First-principles data

Within GGA-PBEsol, a neutral vacant Cu site (Va_Cu) (next to 4 Ag, 2 Al and 6 Cu) in orthorhombic Ag₆Cu₅Al (Amm2, no. 38) (36-atom cell, from the pure elements) is found to have a defect formation energy of 0.9 eV. A neutral vacant In site (Va_In) (site 1 of 3) in orthorhombic Sc₃In₅ (Cmmm, no. 65) (32-atom cell, Sc-rich) was studied in SCAN+rVV10 (remark: doubtful: it includes the strain energy of another functional's geometry), where its defect formation energy equals 0.2 eV. Within DFT-LDA, a neutral vacant Se site (Va_Se) (4-fold site) in cubic Co₄InSe₈ (F4̄3m, no. 216) (26-atom cell, from the pure elements) (remark: doubtful: it includes the strain energy of another functional's geometry) is found to have a defect formation energy of 1.9 eV. Within SevenNet-0 (machine-learned potential), a neutral vacant Zr site (Va_Zr) in PbFCl-type zirconium oxysulfide (24-atom cell, from the pure elements) is found to have a defect formation energy of 8.1 eV. Within r²SCAN, a neutral Sr-on-Sb antisite (Sr_Sb) in hexagonal SrPdSb (P6₃/mmc, no. 194) (24-atom cell, from the pure elements) (remark: doubtful) is found to have a defect formation energy of 2.5 eV. Within HSE, a neutral vacant Al site (Va_Al) in monoclinic In₃AlSb₄ (C2, no. 5) (48-atom cell, from the pure elements) (remark: doubtful: it includes the strain energy of another functional's geometry) is found to have a defect formation energy of 3.2 eV. Within HSE, a neutral In-on-Zn antisite (site 2 of 2) in MgRh4Zn2In (P4/mmm) (32-atom cell, from the pure elements) (remark: doubtful: it includes the strain energy of another functional's geometry) is found to have a defect formation energy of -0.5 eV. A neutral vacant Ga site (Va_Ga) (site 2 of 3) in trigonal InGa₃Te₃S (P3m1, no. 156) (32-atom cell, from the pure elements) was studied in r2SCAN+D3(BJ) (remark: doubtful: it includes the strain energy of another functional's geometry), where its defect formation energy equals 2.4 eV. A neutral Y-on-In antisite (Y_In) (site 1 of 4) in tetragonal MgY₂In₉ (P4/mmm, no. 123) (24-atom cell, from the pure elements) was studied in PET-MAD-S 1.6 (machine-learned potential), where its defect formation energy equals -1.0 eV. A neutral F interstitial in Rb2TcF6 (P-3m1) (27-atom cell, from the pure elements) was studied in GGA-PBEsol, where its defect formation energy equals -2.1 eV. The neutral F interstitial (Fᵢ) in orthorhombic In₂AlSb₃ (Pmmn, no. 59) (24-atom cell, from the pure elements) was studied in TM (remark: doubtful: it includes the strain energy of another functional's geometry), where its defect formation energy equals -3.3 eV. A neutral W-on-Al antisite (W_Al) in tetragonal V₃W₂Al (P4/mmm, no. 123) (24-atom cell, from the pure elements) was studied in r²SCAN, where its defect formation energy equals 0.7 eV. A neutral N vacancy in Mg4In2N (I41/amd) (28-atom cell, from the pure elements) was studied in optB88-vdW (remark: doubtful: it includes the strain energy of another functional's geometry), where its defect formation energy equals 2.6 eV. Within PET-OMat-S (machine-learned potential), a neutral P-on-As antisite (P_As) (site 1 of 2) in rhombohedral Ga₄P₃As (R3m, no. 160) (48-atom cell, from the pure elements) is found to have a defect formation energy of -0.2 eV. Within GGA-PBEsol, a neutral Rh vacancy (12-fold site) in Y3Rh9Sn3Si2 (P-62m) (34-atom cell, from the pure elements) is found to have a defect formation energy of 2.3 eV. A neutral Cd-on-Zn antisite (Cd_Zn) in orthorhombic Mg₃CdZn₂O₆ (C222, no. 21) (24-atom cell, from the pure elements) was studied in r2SCAN+D3(BJ), where its defect formation energy equals 1.2 eV.